Simulation summary

the reaction Al(N(CH3)2)2(iPr-amd)* → Al(N(CH3)2)(iPr-amd)* + N(CH3)2* on Al-terminated θ-CuAl2(001) (iPr-amd: N,N'-diisopropylacetamidinate) was studied in harmonic transition-state theory on rev-vdW-DF2 (remark: this method missed its lab check on barriers), where its log10 of the forward rate constant in s⁻¹ (200 °C) equals 6.1, its log10 of the forward rate constant in s⁻¹ (300 °C) equals 7.3, its log10 of the forward rate constant in s⁻¹ (400 °C) equals 8.2, its log10 of the backward rate constant in s⁻¹ (300 °C, per site at unit coverages) equals 4.1 and its log10 of the reaction probability per collision from the gas (300 °C) equals 0.0. Within harmonic transition-state theory on rev-vdW-DF2, cyclo[CH₂CH₂CH₂CHCH]* ⟶ cyclo[CH₂CH₂CHCHCH]* + H* on Mo₅Si₃(110) with Si termination (remark: this method missed its lab check on barriers) is found to have a log10 of the forward rate constant in s⁻¹ (200 °C) of 4.7, a log10 of the forward rate constant in s⁻¹ (300 °C) of 6.2, a log10 of the forward rate constant in s⁻¹ (400 °C) of 7.2, a log10 of the backward rate constant in s⁻¹ (300 °C, per site at unit coverages) of 8.1 and a log10 of the reaction probability per collision from the gas (300 °C) of 0.0. Within harmonic transition-state theory on rev-vdW-DF2, loss of one H atom from adsorbed SiH₃Br to the surface, forming SiH₂Br* and H*, on Si-terminated MoSi₂(112) in the tetragonal phase (remark: this method missed its lab check on barriers) is found to have a log10 of the forward rate constant in s⁻¹ (200 °C) of 7.4, a log10 of the forward rate constant in s⁻¹ (300 °C) of 8.1, a log10 of the forward rate constant in s⁻¹ (400 °C) of 8.6, a log10 of the backward rate constant in s⁻¹ (300 °C, per site at unit coverages) of -0.8 and a log10 of the reaction probability per collision from the gas (300 °C) of -4.1. Within harmonic transition-state theory on r2SCAN+rVV10//rev-vdW-DF2, Ta(CH₃)₂(a) + H(a) → Ta(CH₃)(a) + CH₄(a) on an ε-TaN(101̄1) slab terminated by N atoms (remark: the same calculation in rev-vdW-DF2 missed its lab check on barriers; the saddle is only one stage's, and another may be higher; DFT didn't follow the whole path) is found to have a log10 of the forward rate constant in s⁻¹ (200 °C, per site at unit coverages) of -7.5, a log10 of the forward rate constant in s⁻¹ (300 °C, per site at unit coverages) of -3.8, a log10 of the forward rate constant in s⁻¹ (400 °C, per site at unit coverages) of -1.2 and a log10 of the backward rate constant in s⁻¹ (300 °C, per site at unit coverages) of 3.8.